DFT results

When a (100) surface slab of HgCdS$_{2}$ (~10 Å slab cut parallel to {110} of the cubic parent structure, with Te occupying the outermost S sites) is calculated with GGA-PBEsol, the ionization energy is 4.77 eV.